Computed values

When the Sr$_2$Au$_6$Ge$_3$ (10$\bar{1}$4) surface [R$\bar{3}$c] is calculated with r²SCAN, the surface formation energy is 0.61 J m-2.
We ran PBEsol on Tc$_2$Al [I4/mmm] and found that its enthalpy of formation is -0.40 eV/atom.
We ran a learned potential, harmonic, on a structure that the potential relaxed and DFT didn't on Hf$_2$C [P$\bar{3}$m1] and found that its lowest zone-center optical phonon frequency (MLIP, imaginary shown as negative) is 131 cm^-1, its maximum phonon frequency at Γ from a machine-learned interatomic potential (no NAC) is 579 cm^-1, its MLIP-predicted frequency of the softest cell-doubling mode (negative for an unstable mode) is 36 cm^-1, its most negative phonon frequency (MLIP, 0 if no imaginary modes) is 0 cm^-1, its highest phonon wavenumber calculated with a machine-learning force field is 620 cm^-1 and its mean phonon frequency ⟨ω⟩ (MLIP) is 280 cm^-1.
When ordered Mg$_{0.5}$Zn$_{0.5}$O [P3m1] is calculated with HSE06, the magnetic moment per atom is 0.00 μ_B/atom.
In experiments on OsSi (P213), the band gap is 0.34 eV (direct). We ran HSE06 on FeSi-type OsSi [P213] and found that its calculated band gap is 1.14 eV.
When KPd$_2$Pb [P6$_3$/mmc] is calculated with r²SCAN, the magnetic moment per atom is 0.00 μ_B/atom.
Measurements on Zn4InGaO7 (amorphous) find an optical gap of 2.85 eV (298 K, nominal target composition, film Zn content differs, Tauc plot). We ran r²SCAN on Zn4InGaO7 [P63/mmc] and found that its calculated band gap is 1.54 eV.
We ran AMSET without the carriers' screening of phonons (r²SCAN's bands fitted to HSE06's, with spin-orbit coupling) on CaAl2Sb2O7 [R32] and found that its AMSET-calculated electron mobility μ$_e$ at 900 K is 2 cm²/Vs, its (S²σ)_max (n-type, T = 900 K, AMSET) is 4.7 μW/(cm K²), its Seebeck coefficient calculated with AMSET at 900 K and an electron concentration of 10¹⁹ cm⁻³ is -498 μV K⁻¹, its maximum figure of merit zT under electron doping at 900 K using an assumed lattice thermal conductivity is 0.35, its second-best-axis μ$_n$ at 900 K computed with AMSET is 3 cm²/Vs and its intrinsic electron–polar-phonon scattering rate at 900 K is 782.8 per ps.
We ran r²SCAN on GaGeBr [Cmcm] and found that its atomic volume is 27.7 Å³/atom.
When the (102) surface of LiNdSb2 [P4/nmm] is calculated with r²SCAN, the surface formation energy is 0.72 J m-2.
When MgMnTe$_2$ [P$\bar{4}$m2] is calculated with r²SCANh, the calculated band gap is 3.29 eV.
We ran r²SCAN on CaPd$_5$Si [P4/mmm] and found that its enthalpy of formation is -0.64 eV/atom.
When TiCrAs [P$\bar{6}$2m] is calculated with r²SCAN, the bulk elastic modulus is 116 GPa.
We ran HSE06 on CaSiTeO$_6$ [P312] and found that its enthalpy of formation is -2.17 eV/atom.
When Li$_3$Cd [I4/mmm] is calculated with phonons alone in PBEsol, at 300 K, the electron mean free path at 300 K is 9.1 nm.
We ran r²SCAN on Na2HgF6 [Pnnm] and found that its shear modulus μ is 13 GPa and its E is 35 GPa.
When GeTeO5 [P21] is calculated with r²SCAN, the crystal density is 4.82 g/cc, the energy above the lowest-energy combination of other phases is 32 meV/atom and the cohesive energy is 4.19 eV/atom.
When Hf$_3$N [P6$_3$22] is calculated with r²SCAN+rVV10, the largest principal value of the plasma frequency tensor is 2.89 eV.
We ran r²SCAN on Sc5SbSe4 [Immm] and found that its ρ × λ is 13.6 10⁻¹⁶ Ω m², its ρλ figure of merit along the optimum axis is 11.2 10⁻¹⁶ Ω m², its worst-axis ρλ product is 17.4 10⁻¹⁶ Ω m² and its current spin polarization P (majority minus minority) is 0.00 %.
When the (100) surface of In2V2O7 [C2/m] is calculated with r²SCAN, the surface formation energy is 0.88 J m-2.
We ran r²SCAN on the Ti$_3$PdAl$_4$ (1 0 4) surface [P4/mmm] and found that its workfunction is 4.55 eV.
We ran phonons alone in r²SCAN, at 300 K on Ba$_3$Sn$_2$N$_2$ [P2$_1$/m] and found that its electron λ$_{mfp}$ (300 K, r2SCAN) is 11.0 nm.
When AcPd$_2$Ge$_2$ [C2/c] is calculated with r²SCAN, the square root of the Fermi-surface average of v_F² is 4.37 10⁵ m/s and the intermediate-to-minimum plasma frequency ratio is 1.17.
We ran r²SCAN on the InOF (1 0 0) surface [Fddd] and found that its surface formation energy is 1.14 J m-2.